Calculated properties

Compound, Space group, System, Theory, Remark, Result
rhombohedral SrPdF6, R-3, p-type carriers, HSE06 with spin–orbit coupling, "The holes are so heavy that they may hop rather than move in bands, which the calculation assumes", Seebeck coefficient at 300 K (doping 1e+18 per cm³) 809 μV/K; Seebeck coefficient at 300 K (doping 1e+19 per cm³) 611 μV/K; Seebeck coefficient at 300 K (doping 1e+20 per cm³) 413 μV/K; Seebeck coefficient at 300 K (doping 1e+21 per cm³) 216 μV/K
Fe3C-type Pd3Si, -, p-type carriers, r2SCAN with spin–orbit coupling, "The undoped crystal's own electrons and holes change the coefficient by 10 μV/K or more up to 10²¹ per cm³ at 300 K, up to 10²¹ at 600 K and up to 10²¹ at 900 K, and the second set's often at heavier doping and lower temperature too. Those values, of which some even have their sign reversed, hang on the overlap, and on giving electrons and holes the same relaxation time", Seebeck coefficient at 300 K (doping 1e+18 per cm³) -7 μV/K; Seebeck coefficient at 300 K (doping 1e+19 per cm³) -7 μV/K; Seebeck coefficient at 300 K (doping 1e+20 per cm³) -7 μV/K; Seebeck coefficient at 300 K (doping 1e+21 per cm³) 5 μV/K
orthorhombic zinc hydroxyfluoride, Pnma, electron transport, r2SCAN with spin–orbit coupling, -, Seebeck coefficient at 300 K (doping 1e+18 per cm³) -379 μV/K; Seebeck coefficient at 300 K (doping 1e+19 per cm³) -190 μV/K; Seebeck coefficient at 300 K (doping 1e+20 per cm³) -57 μV/K
monoclinic PbGe(PO4)2, C2/c, p-type carriers, HSE06 with spin–orbit coupling, -, Seebeck coefficient at 300 K (doping 1e+18 per cm³) 646 μV/K; Seebeck coefficient at 300 K (doping 1e+19 per cm³) 449 μV/K; Seebeck coefficient at 300 K (doping 1e+20 per cm³) 261 μV/K; Seebeck coefficient at 300 K (doping 1e+21 per cm³) 115 μV/K
CuAlOSe, P4/nmm, holes, r2SCAN with spin–orbit coupling, "The undoped crystal's own electrons and holes change the coefficient by 10 μV/K or more up to 10²¹ per cm³ at 300 K, up to 10²¹ at 600 K and up to 10²¹ at 900 K, and the second set's often at heavier doping and lower temperature too. Those values hang on the overlap, and on giving electrons and holes the same relaxation time. r2SCAN can close a real gap. HSE06 gives these bands no gap", Seebeck coefficient at 300 K (doping 1e+18 per cm³) 39 μV/K; Seebeck coefficient at 300 K (doping 1e+19 per cm³) 39 μV/K; Seebeck coefficient at 300 K (doping 1e+20 per cm³) 39 μV/K; Seebeck coefficient at 300 K (doping 1e+21 per cm³) 37 μV/K
Li2TiSiO5, P4/nmm, holes, HSE06 with spin–orbit coupling, -, Seebeck coefficient at 300 K (doping 1e+18 per cm³) 553 μV/K; Seebeck coefficient at 300 K (doping 1e+19 per cm³) 356 μV/K; Seebeck coefficient at 300 K (doping 1e+20 per cm³) 172 μV/K; Seebeck coefficient at 300 K (doping 1e+21 per cm³) 50 μV/K
orthorhombic disilicon dinitride oxide, Cmc21, p-type carriers, HSE06 with spin–orbit coupling, -, Seebeck coefficient at 300 K (doping 1e+18 per cm³) 624 μV/K; Seebeck coefficient at 300 K (doping 1e+19 per cm³) 426 μV/K; Seebeck coefficient at 300 K (doping 1e+20 per cm³) 237 μV/K; Seebeck coefficient at 300 K (doping 1e+21 per cm³) 92 μV/K
rhombohedral LaBiO3, R-3, electron transport, HSE06 with spin–orbit coupling, -, Seebeck coefficient at 300 K (doping 1e+18 per cm³) -490 μV/K; Seebeck coefficient at 300 K (doping 1e+19 per cm³) -295 μV/K; Seebeck coefficient at 300 K (doping 1e+20 per cm³) -128 μV/K; Seebeck coefficient at 300 K (doping 1e+21 per cm³) -67 μV/K
orthorhombic magnesium silicon phosphide, Pna21, electron transport, r2SCAN with spin–orbit coupling, -, Seebeck coefficient at 300 K (doping 1e+18 per cm³) -581 μV/K; Seebeck coefficient at 300 K (doping 1e+19 per cm³) -386 μV/K; Seebeck coefficient at 300 K (doping 1e+20 per cm³) -210 μV/K; Seebeck coefficient at 300 K (doping 1e+21 per cm³) -75 μV/K
tetragonal Na2HgO2, I4/mmm, p-type carriers, HSE06 with spin–orbit coupling, -, Seebeck coefficient at 300 K (doping 1e+18 per cm³) 720 μV/K; Seebeck coefficient at 300 K (doping 1e+19 per cm³) 523 μV/K; Seebeck coefficient at 300 K (doping 1e+20 per cm³) 333 μV/K; Seebeck coefficient at 300 K (doping 1e+21 per cm³) 173 μV/K
orthorhombic cesium pentafluorotellurate(IV), Pnma, p-type carriers, r2SCAN with spin–orbit coupling, "The holes are so heavy that they may hop rather than move in bands, which the calculation assumes", Seebeck coefficient at 300 K (doping 1e+18 per cm³) 772 μV/K; Seebeck coefficient at 300 K (doping 1e+19 per cm³) 574 μV/K; Seebeck coefficient at 300 K (doping 1e+20 per cm³) 376 μV/K; Seebeck coefficient at 300 K (doping 1e+21 per cm³) 178 μV/K
tetragonal CuCd2GaTe4, I-42m, electron transport, HSE06 with spin–orbit coupling, -, Seebeck coefficient at 300 K (doping 1e+18 per cm³) -208 μV/K; Seebeck coefficient at 300 K (doping 1e+19 per cm³) -73 μV/K; Seebeck coefficient at 300 K (doping 1e+20 per cm³) -55 μV/K
NaBaP, P-62m, holes, r2SCAN with spin–orbit coupling, -, Seebeck coefficient at 300 K (doping 1e+18 per cm³) 411 μV/K; Seebeck coefficient at 300 K (doping 1e+19 per cm³) 221 μV/K; Seebeck coefficient at 300 K (doping 1e+20 per cm³) 77 μV/K; Seebeck coefficient at 300 K (doping 1e+21 per cm³) 51 μV/K
rhombohedral In4B6O15, R3, p-type carriers, HSE06 with spin–orbit coupling, -, Seebeck coefficient at 300 K (doping 1e+18 per cm³) 685 μV/K; Seebeck coefficient at 300 K (doping 1e+19 per cm³) 487 μV/K; Seebeck coefficient at 300 K (doping 1e+20 per cm³) 290 μV/K; Seebeck coefficient at 300 K (doping 1e+21 per cm³) 99 μV/K
Ba2Cu2HfS5, C2/m, electrons, r2SCAN with spin–orbit coupling, "The undoped crystal's own electrons and holes change the coefficient by 10 μV/K or more up to 10¹⁹ per cm³ at 600 K and up to 10¹⁹ at 900 K, and the second set's often at heavier doping and lower temperature too. Those values hang on the gap, and on giving electrons and holes the same relaxation time. r2SCAN usually makes a gap too narrow. HSE06 gives these bands a gap of 1.07 eV", Seebeck coefficient at 300 K (doping 1e+18 per cm³) -454 μV/K; Seebeck coefficient at 300 K (doping 1e+19 per cm³) -262 μV/K; Seebeck coefficient at 300 K (doping 1e+20 per cm³) -106 μV/K; Seebeck coefficient at 300 K (doping 1e+21 per cm³) -30 μV/K
Cu2SiSe2S, Cmc21, electrons, r2SCAN with spin–orbit coupling, "The undoped crystal's own electrons and holes change the coefficient by 10 μV/K or more up to 10¹⁸ per cm³ at 900 K, and the second set's often at heavier doping and lower temperature too. Those values hang on the gap, and on giving electrons and holes the same relaxation time. r2SCAN usually makes a gap too narrow. HSE06 gives these bands a gap of 1.87 eV", Seebeck coefficient at 300 K (doping 1e+18 per cm³) -428 μV/K; Seebeck coefficient at 300 K (doping 1e+19 per cm³) -265 μV/K; Seebeck coefficient at 300 K (doping 1e+20 per cm³) -150 μV/K; Seebeck coefficient at 300 K (doping 1e+21 per cm³) -48 μV/K